Computed values

With r2SCAN+rVV10, we obtain for C6H7N5O4S [P-1] an elastic stiffness constant C24 of 8.2 GPa, an elastic stiffness constant C25 of 8.3 GPa, an elastic stiffness constant C26 of 11.0 GPa, an elastic stiffness constant C34 of 19.2 GPa, an elastic stiffness constant C35 of 11.3 GPa and an elastic stiffness constant C36 of 10.7 GPa.

With r2SCAN+U, we obtain for Ca2FeAl2Si3O13H [P2_1/m] an elastic stiffness constant C11 of 200 GPa, an elastic stiffness constant C12 of 89.2 GPa, an elastic stiffness constant C13 of 57.4 GPa, an elastic stiffness constant C22 of 258 GPa, an elastic stiffness constant C23 of 60.4 GPa and an elastic stiffness constant C33 of 221 GPa.

Calculations on Ba3Cu2Al7 [R-3m] with DFT-r2SCAN yield an elastic stiffness constant C11 of 94.2 GPa, an elastic stiffness constant C12 of 23.4 GPa, an elastic stiffness constant C13 of 40.0 GPa, an elastic stiffness constant C33 of 87.9 GPa, an elastic stiffness constant C44 of 37.8 GPa and an elastic stiffness constant C14 of -2.5 GPa.

With DFT-r2SCAN, we obtain for Y2Au3Al4Si2 [Cmmm] an elastic stiffness constant C44 of 62.7 GPa, an elastic stiffness constant C55 of 49.8 GPa and an elastic stiffness constant C66 of 64.1 GPa.

With r2SCAN+rVV10, we obtain for GaAu2Te3 [Cc] an elastic stiffness constant C11 of 84.6 GPa, an elastic stiffness constant C12 of 48.2 GPa, an elastic stiffness constant C13 of 45.7 GPa, an elastic stiffness constant C22 of 88.5 GPa, an elastic stiffness constant C23 of 45.4 GPa and an elastic stiffness constant C33 of 86.1 GPa.

Calculations on CuWO3F2 [P21/m] with DFT-r2SCAN yield an elastic stiffness constant C11 of 257 GPa, an elastic stiffness constant C12 of 41.3 GPa, an elastic stiffness constant C13 of 52.5 GPa, an elastic stiffness constant C22 of 91.2 GPa, an elastic stiffness constant C23 of 64.9 GPa and an elastic stiffness constant C33 of 152 GPa.

With DFT-r2SCAN, we obtain for Zn2Au3Nb [P4/mmm] an elastic stiffness constant C11 of 188 GPa, an elastic stiffness constant C12 of 128 GPa, an elastic stiffness constant C13 of 143 GPa, an elastic stiffness constant C33 of 165 GPa, an elastic stiffness constant C44 of 65.3 GPa and an elastic stiffness constant C66 of 50.6 GPa.

Calculations on InNaO2 [R-3m] with DFT-r2SCAN yield an elastic stiffness constant C11 of 239 GPa, an elastic stiffness constant C12 of 80.0 GPa, an elastic stiffness constant C13 of 46.6 GPa, an elastic stiffness constant C33 of 154 GPa, an elastic stiffness constant C44 of 48.2 GPa and an elastic stiffness constant C14 of -2.9 GPa.